Simulation summary

NiPtBi₂O₈ (space group P2/m, No. 10), Sn replacing Bi, 1 in 4; r2SCAN; a: 4.627 Å; lattice parameter b: 6.542 Å; unit cell dimension c: 4.661 Å; mean distance between the dopant and its 6 nearest neighbours: 2.072 Å; ΔV/V (per-atom volumes): -2.655 %
NbCoAl (space group I4mm), Hf substituting for Nb, 1 in 9; r2SCAN; a: 2.910 Å; unit cell dimension c: 10.16 Å; mean distance between the dopant and its 14 nearest neighbours: 2.898 Å; ΔV/V (per-atom volumes): 0.872 %
ThCo, thin film exposing the (001) face, about 8 Å thick; PBEsol; a: 3.685 Å; lattice parameter b: 10.97 Å; mean nearest-neighbor separation: 2.556 Å; out-of-plane distance between the outermost atoms: 5.800 Å
Ca₄YSe₅ (space group I4/mmm, No. 139); r2SCAN; a: 4.156 Å; unit cell dimension c: 29.51 Å